{"formula": "decomposition of surface-bound SiCl₄ to surface-bound SiCl₃ and chlorine adatom on Mo(110)", "xc": "r²SCAN+rVV10//rev-vdW-DF2", "remark": "the same calculation in rev-vdW-DF2 missed its lab check; the saddle is mainly another motion than the bond's breaking; further bonds break past the saddle", "activation energy (E_a) relative to the adsorbed reactant state [eV]": 0.06, "transition-state energy referenced to the vapour-phase reactant [eV]": -0.70}
{"formula": "amorphous Al2O3 with 7.2 OH per nm²", "case": "reaction BCl3 → BCl2* + Cl*, 1.11 nm² cell", "xc": "r²SCAN+rVV10", "remark": "not checked against measurements; one patch of a glass that a learned potential made; other bonds change too; the slab has a lower form", "reaction energy with the products still adsorbed, referenced to the separated reactants [eV]": -1.59}
{"formula": "amorphous InGaZnO₄ quenched at 3 K/ps", "case": "In atom (with a share of the trapped electrons; neighbours O at 2.13, 2.20, 2.23, 2.35 and 2.46 Å; nearest metal Ga at 2.72 Å; 3.21 Å from the defect) at interstitial H (charge -1; as a hydroxyl; nearest metals Ga at 2.6 Å, Ga at 2.6 Å, Zn at 3.1 Å, Zn at 3.1 Å and Zn at 3.2 Å)", "xc": "LAK on r²SCAN geometries", "remark": "such values missed their lab check, which had only other elements; a learned potential made the glass; metals trap two of the electrons, and in HSE06 such forms are almost never as stable as charge +1; includes a lasting rearrangement of the glass", "¹¹⁵In quadrupolar coupling constant C_Q [MHz]": -201, "electric field gradient asymmetry parameter": 0.61}
{"formula": "short-circuited TiB₂(0001)/Al₀.₇₅Sc₀.₂₅N(0001)/TiB₂(0001) capacitor with a wurtzite film and Ti-terminated electrodes", "case": "8 cation planes thick, ordered alloy with zigzag chains of the rarer cation, AlB2-type TiB2 strained to fit the film, abrupt single-domain model, at the interface that the polarization points toward", "xc": "r²SCAN+rVV10", "remark": "not checked against measurements; the electrode is strained by up to 6.8%", "areal density of Sc(film)–Ti(electrode) contacts [per nm²]": 8.4, "shortest contact distance between film Sc and electrode Ti atoms [angstrom]": 3.04, "average Sc(film)–Ti(electrode) contact distance [angstrom]": 3.05}
{"formula": "the product complex of the gas-phase reaction SiCl(CH3)3 + Si(O)(OSiH3)3 → SiCl(CH2)(CH3)2 + Si(OH)(OSiH3)3", "case": "doublet; second reactant: a molecular model of a non-bridging oxygen, which is an Si-O radical; surface modeled: silica", "xc": "ωB97M-V//ωB97X-D3(BJ)", "remark": "not checked against measurements", "298 K enthalpy referenced to the isolated reactants [kJ mol⁻¹]": -108.8}
{"formula": "inverse perovskite Sc₃InN", "xc": "r²SCAN + Boltzmann transport with electron-phonon scattering", "remark": "this method missed its lab check on Hall coefficients for a constant mean free path", "ordinary R_H (295 K, B → 0) [×10⁻¹⁰ m³/C]": -4.83, "Hall mobility limited by electron-phonon scattering at T = 295 K [cm²/Vs]": 23}
{"formula": "Si", "case": "point defect Cu_{Si}, charge -2, spin 1/2, about Cs symmetry, nucleus: Si with 4 Si at 2.36 Å, 7.54 Å from the atom with the most spin, mean of 2 alike", "xc": "DD-PBE0 on HSE06 geometries", "∫(ρ↑ − ρ↓) dV over the atom's Voronoi cell [electrons]": 0.020}
{"formula": "InP (F-43m) with S on 3.7% of the P sites (7.3×10²⁰ cm⁻³)", "case": "periodic array of neutral dopants, at the undoped r2SCAN+rVV10 lattice, no spin-orbit coupling", "xc": "TASK on r²SCAN geometries", "remark": "not checked against measurements", "E_F − E_C (rigid-band approximation, undoped host at the same electron concentration) [eV]": 0.762, "density of states at E_F with the host bands unperturbed and E_F shifted to give the same electron concentration [per eV per cm³]": 4.3e+21}
{"formula": "Ru-Al compound RuAl", "sg": "Pm3̄m, no. 221", "case": "diffusion of interstitial Cl", "xc": "r²SCAN + harmonic transition-state theory", "remark": "not checked against measurements; the small cell strains the saddle, raising its energy; most of the impurity would be trapped at vacancies, so a measured diffusivity would be lower", "log10 diffusivity (m²/s, T = 100 °C)": -25.6, "log10 diffusivity (m²/s, T = 400 °C)": -17.0, "log10 diffusivity (m²/s, T = 800 °C)": -13.0, "Arrhenius activation energy E_a of diffusion at 400 °C [eV]": 1.43, "log₁₀[D₀/(m² s⁻¹)] at 400 °C": -6.3}
{"formula": "Ni replacing Si at the (011) twin boundary in C54-phase TiSi₂", "case": "on the Si site 2.0 Å from the boundary plane, 1 solute atom per 1.13 nm², a < b < c setting", "xc": "r²SCAN", "remark": "not checked against measurements", "energy of the segregated solute minus that of the solute on a substitutional site in bulk TiSi₂ [eV]": -0.41}
{"formula": "amorphous WO3 with 4.1 OH per nm² (a model of tungsten's native oxide)", "case": "inhibitor layer of trimethoxy(propyl)silane (bound by Si(nPr)(OMe)3 + H* → SiC5H13O2* + CH4O), 1.46 nm² cell", "xc": "r²SCAN+rVV10", "remark": "this method missed its lab check on layers' densities and losses; one patch of a glass that a learned potential made", "saturation coverage, until sites run out or further molecules gain over 1.0 eV less than the first [molecules per nm²]": 2.0}
{"formula": "gas-phase reaction Y(vinyl)Cl2 → YCl2 + vinyl", "xc": "PBE0-D3(BJ)", "Y-C bond distance to the departing ligand in the reactant complex [angstrom]": 2.265, "sum of Wiberg-Mayer bond orders to the leaving ligand": 0.74, "relaxed stretching force constant of the bond being broken [N/m]": 195, "Bader fragment charge of the leaving ligand before dissociation [e]": -0.61, "electronic dissociation energy to frozen fragments [kJ mol⁻¹]": 367}
{"formula": "amorphous SiO₂ bearing 4.1 OH groups per square nanometer", "case": "surface O atom (bonded to 2 Si, and to Al of the adsorbate; 0.7 Å below the adsorbate-free surface's top heavy atom) beside reacted AlMe3 (split into C2H6Al (on O) and CH3 (on Si)), at a coverage of 0.69/nm²", "xc": "r²SCAN ΔSCF on r²SCAN+rVV10 geometries", "remark": "its lab check passed, but had no case like this; one small patch, and a learned potential made the glass; the surface is metastable, as it has a lower form; other products may be lower", "O 1s core-level binding energy (CLBE, from the surface's pre-adsorption vacuum level, aligned to one measured peak) [eV]": 539.27, "O 1s chemical shift referenced to the substrate's own O 1s line [eV]": 1.06, "initial-state component of the O 1s binding energy shift with respect to the substrate line [eV]": 1.20, "relaxation contribution to the O 1s chemical shift with respect to the substrate peak [eV]": -0.14}
{"formula": "the aqueous equilibrium [Ru(H2O)6]³⁺ + C2H4NO2⁻ ⇌ [Ru(C2H4NO2)(H2O)4]²⁺ + 2 H2O", "case": "ligand, in any protonation state: glycinate", "xc": "r²SCAN-D4/SMD//B3LYP-D4 with 12 explicit outer waters", "remark": "the same calculation in ωB97M-V/SMD missed its lab check; the method's mean absolute error on like measurements is 1.9 log units", "log10 of the stability constant at 25 °C": 12.7}
{"formula": "c-CH(O)CHCHCHCHCH/Ru(0001)", "xc": "optB88-vdW//rev-vdW-DF2", "remark": "the same calculation in rev-vdW-DF2 missed its lab check", "formation energy relative to H₂O(g), CH₄(g) and H₂(g) [eV]": 4.71}
{"formula": "gas-phase dissociative electron attachment e⁻ + BBr3(SMe2) → BBr3⁻ + Me2S", "xc": "r²SCAN-D4//ωB97X-D3(BJ)", "remark": "not checked against measurements", "thermochemical reaction threshold ΔE(0 K) [eV]": -0.21}